Relaxed structures from a DFT study of these cases:
- a 2-atom Mn cluster on Pt(111)
- a single Mn adatom on Pt(111)
- a 3-atom Mn cluster on Pt(111)
- a 4-atom Mn cluster on Pt(111)
- a 5-atom Mn cluster on Pt(111)
- a 6-atom Mn cluster on Pt(111)

They can include metastable forms and reference structures, such as a clean host or a free molecule. Learned potentials proposed many of the starting structures, and made any amorphous part.

A slab (Mn5Pt64, net moment 5 μB), relaxed in PBEsol with the first 32 atoms held:
69
Lattice="11.0829 0 0 5.5415 9.5981 0 0 0 25.2529" pbc="T T F"
Pt 1.386 0.799 1.996
Pt 4.156 0.799 1.996
Pt 6.927 0.799 1.996
Pt 9.698 0.799 1.996
Pt 2.771 3.199 1.996
Pt 5.542 3.199 1.996
Pt 8.312 3.199 1.996
Pt 11.083 3.199 1.996
Pt 4.156 5.599 1.996
Pt 6.927 5.599 1.996
Pt 9.698 5.599 1.996
Pt 12.469 5.599 1.996
Pt 5.542 7.998 1.996
Pt 8.312 7.998 1.996
Pt 11.083 7.998 1.996
Pt 13.853 7.998 1.996
Pt 2.771 1.6 4.258
Pt 5.542 1.6 4.258
Pt 8.312 1.6 4.258
Pt 11.083 1.6 4.258
Pt 4.156 4 4.258
Pt 6.927 4 4.258
Pt 9.698 4 4.258
Pt 12.469 4 4.258
Pt 5.542 6.399 4.258
Pt 8.312 6.399 4.258
Pt 11.083 6.399 4.258
Pt 13.853 6.399 4.258
Pt 6.927 8.799 4.258
Pt 9.698 8.799 4.258
Pt 12.469 8.799 4.258
Pt 15.239 8.799 4.258
Pt 5.544 0.001 6.487
Pt 1.39 2.39 6.515
Pt 4.154 2.398 6.508
Pt 6.93 2.408 6.511
Pt 9.686 2.394 6.516
Pt 5.528 4.799 6.515
Pt 8.311 4.796 6.521
Pt 11.079 4.817 6.503
Pt 13.848 4.796 6.532
Pt 4.155 7.189 6.527
Pt 6.917 7.197 6.51
Pt 9.691 7.194 6.508
Pt 12.471 7.205 6.502
Pt 8.307 9.591 6.507
Pt 13.86 9.597 6.513
Pt 16.619 9.593 6.534
Pt 11.075 3.219 8.732
Pt 1.444 0.738 8.836
Pt 4.186 0.769 8.784
Pt 6.901 0.795 8.788
Pt 9.63 0.774 8.85
Pt 2.835 3.141 8.84
Pt 5.548 3.185 8.799
Pt 6.909 5.587 8.797
Pt 12.45 5.683 8.816
Pt 5.536 7.928 8.843
Pt 8.314 7.978 8.797
Pt 11.065 8.02 8.786
Pt 13.841 8.004 8.805
Pt 8.248 3.224 8.865
Pt 4.176 5.596 8.87
Pt 9.629 5.637 8.852
Mn 12.383 2.361 10.742
Mn 11.03 4.821 10.744
Mn 13.753 4.754 10.727
Mn 5.543 9.539 10.739
Mn 9.722 2.478 10.753

A slab (Mn5Pt64, net moment 5 μB), relaxed in RPBE with the first 32 atoms held:
69
Lattice="11.2939 0 0 5.6469 9.7808 0 0 0 25.7336" pbc="T T F"
Pt 1.412 0.815 2.034
Pt 4.235 0.815 2.034
Pt 7.059 0.815 2.034
Pt 9.883 0.815 2.034
Pt 2.824 3.26 2.034
Pt 5.647 3.26 2.034
Pt 8.471 3.26 2.034
Pt 11.294 3.26 2.034
Pt 4.235 5.705 2.034
Pt 7.059 5.705 2.034
Pt 9.883 5.705 2.034
Pt 12.706 5.705 2.034
Pt 5.647 8.15 2.034
Pt 8.471 8.15 2.034
Pt 11.294 8.15 2.034
Pt 14.117 8.15 2.034
Pt 2.824 1.631 4.339
Pt 5.647 1.631 4.339
Pt 8.471 1.631 4.339
Pt 11.294 1.631 4.339
Pt 4.235 4.076 4.339
Pt 7.059 4.076 4.339
Pt 9.883 4.076 4.339
Pt 12.706 4.076 4.339
Pt 5.647 6.521 4.339
Pt 8.471 6.521 4.339
Pt 11.294 6.521 4.339
Pt 14.117 6.521 4.339
Pt 7.059 8.966 4.339
Pt 9.883 8.966 4.339
Pt 12.706 8.966 4.339
Pt 15.529 8.966 4.339
Pt 2.825 0.01 6.637
Pt 8.453 0.003 6.641
Pt 1.41 2.441 6.624
Pt 4.239 2.448 6.627
Pt 7.053 2.429 6.641
Pt 9.876 2.442 6.618
Pt 2.832 4.896 6.612
Pt 5.661 4.895 6.632
Pt 8.46 4.896 6.638
Pt 11.289 4.892 6.624
Pt 4.245 7.346 6.632
Pt 7.057 7.335 6.648
Pt 9.891 7.332 6.637
Pt 12.71 7.338 6.627
Pt 5.646 9.77 6.638
Pt 11.29 9.779 6.656
Pt 11.288 3.257 8.95
Pt 8.487 8.161 8.93
Pt 9.863 0.815 8.955
Pt 1.341 0.868 8.994
Pt 4.24 0.911 8.996
Pt 8.46 3.245 8.955
Pt 2.815 3.293 8.951
Pt 5.654 3.291 8.966
Pt 9.892 5.619 8.994
Pt 4.238 5.708 8.956
Pt 7.052 5.67 9.047
Pt 12.729 5.683 8.951
Pt 11.379 8.108 8.996
Pt 14.146 8.143 8.966
Pt 5.612 8.163 9.046
Pt 7.081 0.829 9.07
Mn 2.755 0.126 10.938
Mn 9.955 7.215 10.938
Mn 7.145 7.388 11.012
Mn 11.184 9.718 11.017
Mn 9.162 8.551 12.909

A slab (Mn5Pt64, net moment 5 μB), relaxed in PBEsol with the first 32 atoms held:
69
Lattice="11.0829 0 0 5.5415 9.5981 0 0 0 25.2529" pbc="T T F"
Pt 1.386 0.799 1.996
Pt 4.156 0.799 1.996
Pt 6.927 0.799 1.996
Pt 9.698 0.799 1.996
Pt 2.771 3.199 1.996
Pt 5.542 3.199 1.996
Pt 8.312 3.199 1.996
Pt 11.083 3.199 1.996
Pt 4.156 5.599 1.996
Pt 6.927 5.599 1.996
Pt 9.698 5.599 1.996
Pt 12.469 5.599 1.996
Pt 5.542 7.998 1.996
Pt 8.312 7.998 1.996
Pt 11.083 7.998 1.996
Pt 13.853 7.998 1.996
Pt 2.771 1.6 4.258
Pt 5.542 1.6 4.258
Pt 8.312 1.6 4.258
Pt 11.083 1.6 4.258
Pt 4.156 4 4.258
Pt 6.927 4 4.258
Pt 9.698 4 4.258
Pt 12.469 4 4.258
Pt 5.542 6.399 4.258
Pt 8.312 6.399 4.258
Pt 11.083 6.399 4.258
Pt 13.853 6.399 4.258
Pt 6.927 8.799 4.258
Pt 9.698 8.799 4.258
Pt 12.469 8.799 4.258
Pt 15.239 8.799 4.258
Pt 2.77 0.017 6.506
Pt 5.541 0 6.529
Pt 8.299 0.004 6.519
Pt 4.161 2.409 6.503
Pt 6.923 2.387 6.519
Pt 9.693 2.397 6.499
Pt 12.466 2.398 6.506
Pt 2.779 4.804 6.492
Pt 5.554 4.803 6.51
Pt 8.305 4.802 6.518
Pt 11.08 4.799 6.506
Pt 4.166 7.208 6.51
Pt 6.922 7.196 6.518
Pt 9.711 7.19 6.506
Pt 12.478 7.199 6.503
Pt 5.54 9.591 6.518
Pt 8.331 8.01 8.722
Pt 9.679 0.802 8.789
Pt 1.317 0.851 8.828
Pt 4.161 0.896 8.806
Pt 2.763 3.232 8.784
Pt 5.55 3.229 8.796
Pt 8.304 3.184 8.789
Pt 11.078 3.197 8.787
Pt 9.707 5.516 8.828
Pt 4.161 5.602 8.786
Pt 12.492 5.577 8.784
Pt 11.168 7.956 8.807
Pt 13.883 7.992 8.797
Pt 6.946 0.811 8.889
Pt 6.922 5.566 8.865
Pt 5.51 8.011 8.864
Mn 2.729 0.08 10.694
Mn 9.743 7.123 10.695
Mn 7.046 7.27 10.776
Mn 10.942 9.518 10.787
Mn 8.966 8.38 12.53

A slab (Mn6Pt64, net moment 2.1 μB), relaxed in r2SCAN+rVV10 with the first 32 atoms held:
70
Lattice="11.1036 0 0 5.5518 9.616 0 0 0 25.3" pbc="T T F"
Pt 1.388 0.801 2
Pt 4.164 0.801 2
Pt 6.94 0.801 2
Pt 9.716 0.801 2
Pt 2.776 3.205 2
Pt 5.552 3.205 2
Pt 8.328 3.205 2
Pt 11.104 3.205 2
Pt 4.164 5.609 2
Pt 6.94 5.609 2
Pt 9.716 5.609 2
Pt 12.492 5.609 2
Pt 5.552 8.013 2
Pt 8.328 8.013 2
Pt 11.104 8.013 2
Pt 13.879 8.013 2
Pt 2.776 1.603 4.266
Pt 5.552 1.603 4.266
Pt 8.328 1.603 4.266
Pt 11.104 1.603 4.266
Pt 4.164 4.007 4.266
Pt 6.94 4.007 4.266
Pt 9.716 4.007 4.266
Pt 12.492 4.007 4.266
Pt 5.552 6.411 4.266
Pt 8.328 6.411 4.266
Pt 11.104 6.411 4.266
Pt 13.879 6.411 4.266
Pt 6.94 8.815 4.266
Pt 9.716 8.815 4.266
Pt 12.492 8.815 4.266
Pt 15.267 8.815 4.266
Pt 0.003 0.002 6.52
Pt 5.547 0 6.52
Pt 1.398 2.409 6.526
Pt 4.16 2.413 6.543
Pt 6.93 2.403 6.522
Pt 9.715 2.404 6.497
Pt 2.778 4.811 6.549
Pt 5.558 4.807 6.539
Pt 8.326 4.811 6.52
Pt 11.106 4.815 6.519
Pt 6.934 7.212 6.538
Pt 9.71 7.211 6.52
Pt 12.496 7.211 6.543
Pt 15.267 7.224 6.54
Pt 8.325 9.614 6.521
Pt 13.875 9.608 6.529
Pt 1.385 0.818 8.826
Pt 4.163 0.759 8.836
Pt 6.958 0.812 8.823
Pt 9.724 0.839 8.818
Pt 8.362 3.196 8.812
Pt 11.082 3.197 8.811
Pt 4.183 5.628 8.829
Pt 9.72 5.602 8.828
Pt 11.059 8.04 8.835
Pt 2.728 3.183 8.899
Pt 5.606 3.167 8.875
Pt 7.008 5.587 8.871
Pt 12.434 5.59 8.874
Pt 8.365 8.036 8.857
Pt 5.573 8.089 8.871
Pt 13.871 8.081 8.894
Mn 4.177 2.254 10.822
Mn 7.022 7.245 10.827
Mn 12.338 7.279 10.825
Mn 5.595 4.75 10.858
Mn 13.848 4.848 10.867
Mn 15.282 7.305 10.874

A slab (Mn6Pt64, net moment 1.8 μB), relaxed in r2SCAN+rVV10 with the first 32 atoms held:
70
Lattice="11.1036 0 0 5.5518 9.616 0 0 0 25.3" pbc="T T F"
Pt 1.388 0.801 2
Pt 4.164 0.801 2
Pt 6.94 0.801 2
Pt 9.716 0.801 2
Pt 2.776 3.205 2
Pt 5.552 3.205 2
Pt 8.328 3.205 2
Pt 11.104 3.205 2
Pt 4.164 5.609 2
Pt 6.94 5.609 2
Pt 9.716 5.609 2
Pt 12.492 5.609 2
Pt 5.552 8.013 2
Pt 8.328 8.013 2
Pt 11.104 8.013 2
Pt 13.879 8.013 2
Pt 2.776 1.603 4.266
Pt 5.552 1.603 4.266
Pt 8.328 1.603 4.266
Pt 11.104 1.603 4.266
Pt 4.164 4.007 4.266
Pt 6.94 4.007 4.266
Pt 9.716 4.007 4.266
Pt 12.492 4.007 4.266
Pt 5.552 6.411 4.266
Pt 8.328 6.411 4.266
Pt 11.104 6.411 4.266
Pt 13.879 6.411 4.266
Pt 6.94 8.815 4.266
Pt 9.716 8.815 4.266
Pt 12.492 8.815 4.266
Pt 15.267 8.815 4.266
Pt 0.008 0.004 6.525
Pt 2.782 0.003 6.531
Pt 5.556 0.009 6.508
Pt 8.336 0.008 6.509
Pt 4.173 2.417 6.523
Pt 6.946 2.423 6.53
Pt 9.723 2.416 6.526
Pt 12.496 2.417 6.495
Pt 2.795 4.823 6.528
Pt 8.347 4.812 6.549
Pt 11.113 4.819 6.528
Pt 4.184 7.213 6.538
Pt 9.716 7.217 6.538
Pt 12.501 7.219 6.51
Pt 5.562 4.818 6.556
Pt 6.952 7.227 6.555
Pt 4.198 0.819 8.819
Pt 6.965 0.795 8.811
Pt 9.729 0.82 8.82
Pt 1.402 0.873 8.832
Pt 2.749 3.203 8.828
Pt 6.988 5.625 8.847
Pt 12.524 5.645 8.82
Pt 13.887 8.048 8.814
Pt 11.16 8.053 8.817
Pt 5.559 3.163 8.884
Pt 8.347 3.161 8.886
Pt 11.15 3.215 8.859
Pt 4.146 5.658 8.911
Pt 9.808 5.663 8.889
Pt 5.533 8.072 8.888
Pt 8.406 8.077 8.908
Mn 4.038 3.935 10.822
Mn 9.788 3.977 10.833
Mn 6.939 9.007 10.832
Mn 6.911 3.963 10.877
Mn 5.585 6.484 10.884
Mn 8.424 6.469 10.895

A slab (Mn6Pt64, net moment 3.9 μB), relaxed in r2SCAN+rVV10 with the first 32 atoms held:
70
Lattice="11.1036 0 0 5.5518 9.616 0 0 0 25.3" pbc="T T F"
Pt 1.388 0.801 2
Pt 4.164 0.801 2
Pt 6.94 0.801 2
Pt 9.716 0.801 2
Pt 2.776 3.205 2
Pt 5.552 3.205 2
Pt 8.328 3.205 2
Pt 11.104 3.205 2
Pt 4.164 5.609 2
Pt 6.94 5.609 2
Pt 9.716 5.609 2
Pt 12.492 5.609 2
Pt 5.552 8.013 2
Pt 8.328 8.013 2
Pt 11.104 8.013 2
Pt 13.879 8.013 2
Pt 2.776 1.603 4.266
Pt 5.552 1.603 4.266
Pt 8.328 1.603 4.266
Pt 11.104 1.603 4.266
Pt 4.164 4.007 4.266
Pt 6.94 4.007 4.266
Pt 9.716 4.007 4.266
Pt 12.492 4.007 4.266
Pt 5.552 6.411 4.266
Pt 8.328 6.411 4.266
Pt 11.104 6.411 4.266
Pt 13.879 6.411 4.266
Pt 6.94 8.815 4.266
Pt 9.716 8.815 4.266
Pt 12.492 8.815 4.266
Pt 15.267 8.815 4.266
Pt 8.325 0.003 6.516
Pt 11.107 0.012 6.508
Pt 1.395 2.399 6.544
Pt 4.16 2.406 6.535
Pt 6.939 2.4 6.544
Pt 9.706 2.411 6.532
Pt 2.772 4.788 6.53
Pt 5.551 4.804 6.525
Pt 8.323 4.8 6.547
Pt 11.093 4.801 6.523
Pt 6.942 7.206 6.516
Pt 9.709 7.204 6.532
Pt 12.483 7.202 6.516
Pt 15.263 7.213 6.494
Pt 8.316 9.607 6.525
Pt 11.106 9.605 6.514
Pt 4.155 0.761 8.782
Pt 9.742 0.785 8.817
Pt 5.553 3.217 8.844
Pt 11.115 3.198 8.821
Pt 12.497 5.603 8.818
Pt 4.144 5.677 8.817
Pt 6.886 5.654 8.842
Pt 5.547 8.038 8.797
Pt 8.318 7.989 8.842
Pt 13.893 8.004 8.799
Pt 6.977 0.737 8.861
Pt 1.355 0.78 8.899
Pt 2.747 3.218 8.933
Pt 8.372 3.171 8.899
Pt 9.759 5.616 8.862
Pt 11.111 7.951 8.856
Mn 6.931 2.318 10.842
Mn 4.243 4.224 10.829
Mn 8.278 4.904 10.789
Mn 10.992 9.526 10.835
Mn 2.852 1.45 10.851
Mn 4.872 2.208 12.493

A slab (Mn6Pt64, net moment 1.5 μB), relaxed in r2SCAN+rVV10 with the first 32 atoms held:
70
Lattice="11.1036 0 0 5.5518 9.616 0 0 0 25.3" pbc="T T F"
Pt 1.388 0.801 2
Pt 4.164 0.801 2
Pt 6.94 0.801 2
Pt 9.716 0.801 2
Pt 2.776 3.205 2
Pt 5.552 3.205 2
Pt 8.328 3.205 2
Pt 11.104 3.205 2
Pt 4.164 5.609 2
Pt 6.94 5.609 2
Pt 9.716 5.609 2
Pt 12.492 5.609 2
Pt 5.552 8.013 2
Pt 8.328 8.013 2
Pt 11.104 8.013 2
Pt 13.879 8.013 2
Pt 2.776 1.603 4.266
Pt 5.552 1.603 4.266
Pt 8.328 1.603 4.266
Pt 11.104 1.603 4.266
Pt 4.164 4.007 4.266
Pt 6.94 4.007 4.266
Pt 9.716 4.007 4.266
Pt 12.492 4.007 4.266
Pt 5.552 6.411 4.266
Pt 8.328 6.411 4.266
Pt 11.104 6.411 4.266
Pt 13.879 6.411 4.266
Pt 6.94 8.815 4.266
Pt 9.716 8.815 4.266
Pt 12.492 8.815 4.266
Pt 15.267 8.815 4.266
Pt 5.562 0.001 6.534
Pt 8.317 0.004 6.534
Pt 1.395 2.396 6.522
Pt 4.161 2.412 6.534
Pt 6.937 2.399 6.535
Pt 9.72 2.4 6.503
Pt 2.787 4.812 6.542
Pt 8.323 4.814 6.51
Pt 11.109 4.809 6.508
Pt 4.165 7.205 6.54
Pt 6.935 7.21 6.544
Pt 9.716 7.229 6.53
Pt 12.487 7.216 6.525
Pt 5.545 9.604 6.517
Pt 8.314 9.61 6.522
Pt 5.55 4.813 6.55
Pt 4.128 0.788 8.781
Pt 9.722 0.8 8.814
Pt 5.557 3.224 8.847
Pt 8.407 3.235 8.806
Pt 11.102 3.21 8.807
Pt 9.736 5.622 8.803
Pt 12.472 5.621 8.821
Pt 13.874 8.015 8.817
Pt 1.331 0.784 8.869
Pt 6.973 0.794 8.915
Pt 2.709 3.212 8.884
Pt 4.117 5.63 8.927
Pt 7.01 5.593 8.864
Pt 5.54 8.047 8.883
Pt 8.321 8.001 8.852
Pt 11.105 7.979 8.884
Mn 7.093 2.595 10.82
Mn 5.664 6.408 10.813
Mn 10.944 9.614 10.838
Mn 2.764 1.458 10.851
Mn 4.106 3.949 10.867
Mn 5.047 2.102 12.5

A slab (Mn6Pt64, net moment 0.3 μB), relaxed in RPBE with the first 32 atoms held:
70
Lattice="11.2939 0 0 5.6469 9.7808 0 0 0 25.7336" pbc="T T F"
Pt 1.412 0.815 2.034
Pt 4.235 0.815 2.034
Pt 7.059 0.815 2.034
Pt 9.883 0.815 2.034
Pt 2.824 3.26 2.034
Pt 5.647 3.26 2.034
Pt 8.471 3.26 2.034
Pt 11.294 3.26 2.034
Pt 4.235 5.705 2.034
Pt 7.059 5.705 2.034
Pt 9.883 5.705 2.034
Pt 12.706 5.705 2.034
Pt 5.647 8.15 2.034
Pt 8.471 8.15 2.034
Pt 11.294 8.15 2.034
Pt 14.117 8.15 2.034
Pt 2.824 1.631 4.339
Pt 5.647 1.631 4.339
Pt 8.471 1.631 4.339
Pt 11.294 1.631 4.339
Pt 4.235 4.076 4.339
Pt 7.059 4.076 4.339
Pt 9.883 4.076 4.339
Pt 12.706 4.076 4.339
Pt 5.647 6.521 4.339
Pt 8.471 6.521 4.339
Pt 11.294 6.521 4.339
Pt 14.117 6.521 4.339
Pt 7.059 8.966 4.339
Pt 9.883 8.966 4.339
Pt 12.706 8.966 4.339
Pt 15.529 8.966 4.339
Pt 0.006 0.001 6.629
Pt 7.047 2.439 6.631
Pt 9.884 2.445 6.601
Pt 1.427 2.451 6.639
Pt 5.653 4.885 6.64
Pt 8.467 4.894 6.629
Pt 11.295 4.902 6.63
Pt 9.873 7.339 6.642
Pt 15.526 7.351 6.642
Pt 8.471 9.775 6.644
Pt 11.283 9.777 6.64
Pt 14.109 9.772 6.639
Pt 4.231 2.447 6.657
Pt 14.114 4.891 6.653
Pt 7.053 7.334 6.652
Pt 12.704 7.337 6.656
Pt 4.249 5.726 8.941
Pt 1.399 0.831 8.973
Pt 4.219 0.765 9.018
Pt 7.06 0.812 8.975
Pt 9.875 0.852 8.958
Pt 5.703 3.205 9.023
Pt 8.499 3.235 8.953
Pt 11.259 3.243 8.954
Pt 7.124 5.657 9.02
Pt 9.873 5.691 8.974
Pt 12.63 5.673 9.026
Pt 5.648 8.24 9.019
Pt 8.486 8.164 9.04
Pt 11.232 8.172 9.013
Pt 14.096 8.221 9.046
Pt 2.762 3.238 9.06
Mn 4.248 2.353 10.981
Mn 5.624 4.835 10.993
Mn 14.13 4.989 11.012
Mn 7.038 7.307 10.969
Mn 12.58 7.352 10.981
Mn 15.536 7.381 11.019

A slab (Mn6Pt64, net moment 0.3 μB), relaxed in PBEsol with the first 32 atoms held:
70
Lattice="11.0829 0 0 5.5415 9.5981 0 0 0 25.2529" pbc="T T F"
Pt 1.386 0.799 1.996
Pt 4.156 0.799 1.996
Pt 6.927 0.799 1.996
Pt 9.698 0.799 1.996
Pt 2.771 3.199 1.996
Pt 5.542 3.199 1.996
Pt 8.312 3.199 1.996
Pt 11.083 3.199 1.996
Pt 4.156 5.599 1.996
Pt 6.927 5.599 1.996
Pt 9.698 5.599 1.996
Pt 12.469 5.599 1.996
Pt 5.542 7.998 1.996
Pt 8.312 7.998 1.996
Pt 11.083 7.998 1.996
Pt 13.853 7.998 1.996
Pt 2.771 1.6 4.258
Pt 5.542 1.6 4.258
Pt 8.312 1.6 4.258
Pt 11.083 1.6 4.258
Pt 4.156 4 4.258
Pt 6.927 4 4.258
Pt 9.698 4 4.258
Pt 12.469 4 4.258
Pt 5.542 6.399 4.258
Pt 8.312 6.399 4.258
Pt 11.083 6.399 4.258
Pt 13.853 6.399 4.258
Pt 6.927 8.799 4.258
Pt 9.698 8.799 4.258
Pt 12.469 8.799 4.258
Pt 15.239 8.799 4.258
Pt 0.005 0.005 6.507
Pt 1.396 2.402 6.518
Pt 4.15 2.396 6.533
Pt 6.918 2.389 6.508
Pt 9.698 2.399 6.482
Pt 5.551 4.789 6.505
Pt 8.312 4.799 6.507
Pt 11.08 4.808 6.508
Pt 13.845 4.797 6.519
Pt 6.924 7.198 6.528
Pt 9.687 7.202 6.526
Pt 12.461 7.201 6.532
Pt 15.235 7.218 6.508
Pt 8.312 9.591 6.528
Pt 11.07 9.593 6.523
Pt 13.843 9.593 6.516
Pt 4.169 5.618 8.733
Pt 1.372 0.814 8.808
Pt 6.924 0.794 8.81
Pt 9.688 0.835 8.789
Pt 5.596 3.143 8.835
Pt 8.338 3.172 8.786
Pt 11.046 3.181 8.787
Pt 6.987 5.544 8.832
Pt 9.687 5.584 8.81
Pt 12.395 5.562 8.842
Pt 11.022 8.016 8.847
Pt 5.535 8.086 8.832
Pt 4.137 0.752 8.853
Pt 2.707 3.18 8.872
Pt 8.319 8.006 8.877
Pt 13.832 8.066 8.857
Mn 5.482 4.751 10.749
Mn 6.848 7.136 10.735
Mn 4.168 2.355 10.755
Mn 13.906 4.925 10.772
Mn 12.378 7.188 10.755
Mn 15.24 7.204 10.78

A slab (Mn6Pt64, net moment 0.6 μB), relaxed in RPBE with the first 32 atoms held:
70
Lattice="11.2939 0 0 5.6469 9.7808 0 0 0 25.7336" pbc="T T F"
Pt 1.412 0.815 2.034
Pt 4.235 0.815 2.034
Pt 7.059 0.815 2.034
Pt 9.883 0.815 2.034
Pt 2.824 3.26 2.034
Pt 5.647 3.26 2.034
Pt 8.471 3.26 2.034
Pt 11.294 3.26 2.034
Pt 4.235 5.705 2.034
Pt 7.059 5.705 2.034
Pt 9.883 5.705 2.034
Pt 12.706 5.705 2.034
Pt 5.647 8.15 2.034
Pt 8.471 8.15 2.034
Pt 11.294 8.15 2.034
Pt 14.117 8.15 2.034
Pt 2.824 1.631 4.339
Pt 5.647 1.631 4.339
Pt 8.471 1.631 4.339
Pt 11.294 1.631 4.339
Pt 4.235 4.076 4.339
Pt 7.059 4.076 4.339
Pt 9.883 4.076 4.339
Pt 12.706 4.076 4.339
Pt 5.647 6.521 4.339
Pt 8.471 6.521 4.339
Pt 11.294 6.521 4.339
Pt 14.117 6.521 4.339
Pt 7.059 8.966 4.339
Pt 9.883 8.966 4.339
Pt 12.706 8.966 4.339
Pt 15.529 8.966 4.339
Pt 0.015 0.018 6.624
Pt 8.474 0.003 6.628
Pt 4.226 2.446 6.635
Pt 7.064 2.438 6.643
Pt 9.877 2.455 6.644
Pt 2.814 4.876 6.645
Pt 5.642 4.892 6.629
Pt 11.279 4.888 6.643
Pt 7.062 7.327 6.628
Pt 12.697 7.328 6.631
Pt 15.527 7.339 6.607
Pt 8.457 9.77 6.63
Pt 11.301 9.766 6.622
Pt 1.424 2.446 6.667
Pt 8.463 4.882 6.664
Pt 9.878 7.324 6.653
Pt 4.217 0.761 8.903
Pt 5.643 3.264 8.939
Pt 5.635 8.181 8.942
Pt 7.104 0.732 9.013
Pt 9.921 0.789 8.961
Pt 11.301 3.25 8.975
Pt 9.894 5.699 9.046
Pt 12.685 5.704 8.974
Pt 4.189 5.776 8.98
Pt 6.977 5.759 9
Pt 8.448 8.121 8.985
Pt 11.291 8.081 9.032
Pt 14.124 8.136 8.952
Pt 1.397 0.807 9.087
Pt 8.514 3.193 9.051
Pt 2.789 3.301 9.109
Mn 8.319 4.904 10.947
Mn 3.037 1.541 11.011
Mn 6.958 2.365 10.973
Mn 4.459 4.281 10.982
Mn 11.154 9.769 10.987
Mn 5.002 2.292 12.657

A slab (Mn6Pt64, net moment 0.7 μB), relaxed in PBEsol with the first 32 atoms held:
70
Lattice="11.0829 0 0 5.5415 9.5981 0 0 0 25.2529" pbc="T T F"
Pt 1.386 0.799 1.996
Pt 4.156 0.799 1.996
Pt 6.927 0.799 1.996
Pt 9.698 0.799 1.996
Pt 2.771 3.199 1.996
Pt 5.542 3.199 1.996
Pt 8.312 3.199 1.996
Pt 11.083 3.199 1.996
Pt 4.156 5.599 1.996
Pt 6.927 5.599 1.996
Pt 9.698 5.599 1.996
Pt 12.469 5.599 1.996
Pt 5.542 7.998 1.996
Pt 8.312 7.998 1.996
Pt 11.083 7.998 1.996
Pt 13.853 7.998 1.996
Pt 2.771 1.6 4.258
Pt 5.542 1.6 4.258
Pt 8.312 1.6 4.258
Pt 11.083 1.6 4.258
Pt 4.156 4 4.258
Pt 6.927 4 4.258
Pt 9.698 4 4.258
Pt 12.469 4 4.258
Pt 5.542 6.399 4.258
Pt 8.312 6.399 4.258
Pt 11.083 6.399 4.258
Pt 13.853 6.399 4.258
Pt 6.927 8.799 4.258
Pt 9.698 8.799 4.258
Pt 12.469 8.799 4.258
Pt 15.239 8.799 4.258
Pt 0.016 0.018 6.506
Pt 8.321 0.001 6.505
Pt 1.396 2.404 6.549
Pt 4.138 2.398 6.501
Pt 6.937 2.387 6.505
Pt 9.699 2.408 6.519
Pt 5.529 4.806 6.501
Pt 8.299 4.794 6.545
Pt 11.061 4.799 6.526
Pt 13.836 4.791 6.521
Pt 6.926 7.191 6.509
Pt 9.69 7.183 6.537
Pt 12.457 7.193 6.513
Pt 15.235 7.208 6.487
Pt 8.293 9.583 6.503
Pt 11.088 9.578 6.497
Pt 4.133 0.741 8.715
Pt 5.539 3.176 8.722
Pt 6.977 0.711 8.825
Pt 9.743 0.779 8.796
Pt 11.094 3.195 8.811
Pt 6.827 5.648 8.834
Pt 12.43 5.602 8.806
Pt 4.09 5.676 8.794
Pt 5.529 8.036 8.776
Pt 8.283 7.968 8.817
Pt 13.854 7.989 8.787
Pt 1.387 0.807 8.914
Pt 8.364 3.131 8.855
Pt 2.75 3.267 8.936
Pt 9.679 5.583 8.896
Pt 11.068 7.927 8.863
Mn 6.818 2.311 10.71
Mn 4.595 4.271 10.736
Mn 8.056 4.741 10.748
Mn 5.397 0.025 10.757
Mn 3.084 1.596 10.777
Mn 5 2.345 12.207
